We ran DFT (r2SCAN) on a neutral Ag vacancy in GaAgMgBa (R3m) (32-atom cell, μ$_{i}$ = μ$_{i}$(pure element)) and found that its formation energy is 0.64 eV.
We ran MACE-MPA-0+D3(BJ) (machine-learned potential) on Ge substituting for Sb in BaSb$_{2}$B$_{2}$O$_{7}$ (R32) (site fraction 1/8) and found that its substitution energy is -0.08 eV.
When the (100) surface of AgAlS2 (Pna21) (9.9 Å film) is calculated with DFT (r2SCAN), the surface energy is 0.54 J/m².
We ran DFT-PBEsol on Cr2Fe (Fmmm) and found that its density of states within about 0.4 eV of the Fermi level is 0.923 states/eV per atom, its spin polarisation near the Fermi level is 10.55 % and its largest spin moment on one atom is 1.929 μB.